First-principles data

Ca3CdO4 [#47] (-1.5% biaxial strain parallel to (001), zero out-of-plane strain) was studied in r²SCAN, where its static dielectric constant equals 13.5.